MgCd2SSe2 (P-3m1) | DFT (PBE) (remark: without LO-TO splitting) | highest optical phonon frequency at Γ 274 cm^-1
Co2CuAl (#156) | PET-OMat-S (machine-learned potential) (remark: without LO-TO splitting) | highest optical phonon frequency at Γ 322 cm^-1
WMo3Se8 (#187), ε_[1-100] = -1%, uniaxial | PBE+D3(BJ) (remark: without LO-TO splitting) | highest optical phonon frequency at Γ 351 cm^-1
LiBi (#123), ε_[100] = +1.6%, uniaxial | DFT (PBEsol) (remark: doubtful: the k-mesh, or the interpolation on it, may be too coarse; without LO-TO splitting) | highest optical phonon frequency at Γ 269 cm^-1
Al2NP (R3m), -1.2% biaxial strain in the (0001) plane | vdW-DF-cx (remark: without LO-TO splitting) | highest optical phonon frequency at Γ 634 cm^-1
GaY3N4 (#156) | DFT (PBE) (remark: without LO-TO splitting) | highest optical phonon frequency at Γ 593 cm^-1
CsPbClBr2 (#123) | DFT (PBE) (remark: without LO-TO splitting) | highest optical phonon frequency at Γ 104 cm^-1
InAuSb2 (#156) | PET-MAD-S 1.6 (machine-learned potential) (remark: without LO-TO splitting) | highest optical phonon frequency at Γ 169 cm^-1
K2OsMoO6 (#123) | PET-OMat-S (machine-learned potential) (remark: without LO-TO splitting) | highest optical phonon frequency at Γ 648 cm^-1
Cs5RbI6 (#164) | DFT (PBEsol) (remark: without LO-TO splitting) | highest optical phonon frequency at Γ 87 cm^-1
Li2TaSbO6 (#146) | MACE-MPA-0 (machine-learned potential) (remark: without LO-TO splitting) | highest optical phonon frequency at Γ 805 cm^-1
Be3InPAs2 (#187) | PET-OMat-S (machine-learned potential) (remark: without LO-TO splitting) | highest optical phonon frequency at Γ 572 cm^-1
MoRuSiGe (#25) | PET-OMat-S (machine-learned potential) (remark: without LO-TO splitting) | highest optical phonon frequency at Γ 330 cm^-1
lutetium (#194) | r2SCAN meta-GGA (remark: without LO-TO splitting) | highest optical phonon frequency at Γ 130 cm^-1
HfZr4CN4 (#166) | MACE-MPA-0 (machine-learned potential) (remark: without LO-TO splitting) | highest optical phonon frequency at Γ 531 cm^-1
ZrHfO4 (#115), biaxial ε_∥ = +1%, (001) plane | DFT (PBE) (remark: without LO-TO splitting) | highest optical phonon frequency at Γ 619 cm^-1
aluminum monoxycarbide (#187) | DFT-LDA (remark: without LO-TO splitting) | highest optical phonon frequency at Γ 775 cm^-1
L10 FeNi (P4/mmm) | EAM (force field) (remark: without LO-TO splitting) | highest optical phonon frequency at Γ 297 cm^-1
MgGeN2 (P3m1), +1% biaxial strain in the (0001) plane, other dimensions held | PET-MAD-S 1.6 (machine-learned potential) (remark: without LO-TO splitting) | highest optical phonon frequency at Γ 837 cm^-1
CsCl-type CuZr, biaxial ε_∥ = +1.5%, (111) plane | DFT-LDA (remark: without LO-TO splitting) | highest optical phonon frequency at Γ 173 cm^-1
CdZnSeTe (#156), ε_[1-100] = -1.5%, uniaxial | DFT (PBE) (remark: without LO-TO splitting) | highest optical phonon frequency at Γ 194 cm^-1
SbB2N3 (P63/mcm) | DFT-LDA (remark: without LO-TO splitting) | highest optical phonon frequency at Γ 1198 cm^-1
HgCdSSe (Pmm2) | PET-OMat-S (machine-learned potential) (remark: without LO-TO splitting) | highest optical phonon frequency at Γ 232 cm^-1
ThPt2Si2 (#129), biaxial ε_∥ = -3%, (001) plane | DFT (PBEsol) (remark: without LO-TO splitting) | highest optical phonon frequency at Γ 387 cm^-1
MoOs2Al (#225) | DFT-LDA (remark: without LO-TO splitting) | highest optical phonon frequency at Γ 320 cm^-1
Sr2HfSnO6 (#87) | DFT-LDA (remark: without LO-TO splitting) | highest optical phonon frequency at Γ 816 cm^-1
Al2SeS (#187) | PBE+D3 (remark: without LO-TO splitting) | highest optical phonon frequency at Γ 482 cm^-1
GaInSb2 (#12) | r2SCAN meta-GGA (remark: without LO-TO splitting) | highest optical phonon frequency at Γ 138 cm^-1
TaZrV2Si4 (#25) | PET-OMat-S (machine-learned potential) (remark: without LO-TO splitting) | highest optical phonon frequency at Γ 404 cm^-1
Al4GeO8 (#12) | MACE-MPA-0 (machine-learned potential) (remark: without LO-TO splitting) | highest optical phonon frequency at Γ 835 cm^-1
ZrSiS4 (#65) | DFT-LDA (remark: without LO-TO splitting) | highest optical phonon frequency at Γ 457 cm^-1
InAlSb2 (R3m), on the lattice of GaAlSb2 | DFT (PBEsol) (remark: without LO-TO splitting) | highest optical phonon frequency at Γ 340 cm^-1